Computed values

formula; space group; method; width of the hyperbolic frequency range [eV]; average interband ε₂ between 800 and 2500 nm
Mg₁₂InSn₃; P4/mmm; DFT-r2SCAN; 0.00; 30
SnAs₃; Pmm2; DFT-r2SCAN; 0.60; 19
SrY₄Pd₅; P4/mmm; DFT-r2SCAN; 0.00; 16
SrPt₂P₂; P4/nmm; DFT-r2SCAN; 0.00; 22
TaWMo; I4mm; DFT-r2SCAN; 0.00; 35
Ti2CuH2; I4/mmm; DFT-r2SCAN; 0.00; 33
Y2ScAu; Imm2; DFT-r2SCAN; 0.00; 35
AgSn₃Te₄; I4/mmm; r2SCAN+rVV10; 0.00; 28